DFT results

At the r2SCAN on HSE06 geometries level, S on C's site next to S on C's site in C (Fd-3m) (charge +1, spin 1/2, about C2h symmetry, nucleus: C with 4 C at 1.52 to 1.56 Å, 2.91 Å from the atom with the most spin, mean of 4 alike) shows a spin density integrated over the atom's Voronoi cell of 0.004 electrons.
According to HSE06, the carbon–titanium complex ($\mathrm{C_{O}}$–$\mathrm{Ti_{Hf}}$) in monoclinic hafnia (No. 14) (charge -1, spin 1/2, on the O site with 4 Hf at a mean 2.20 Å, about C1 symmetry, nucleus: Hf with 6 O at 2.03 to 2.28 Å and 1 C at 2.25 Å, 2.25 Å from the atom with the most spin) (remark: this charge is never the stable one) has a spin density integrated over the atom's Voronoi cell of 0.024 electrons, a PAW-sphere s spin population of the atom of 0.001 electrons, a N$_{p}$↑ − N$_{p}$↓ in the atom's PAW sphere of 0.002 electrons and a d-orbital spin population in the atom's PAW sphere of 0.014 electrons.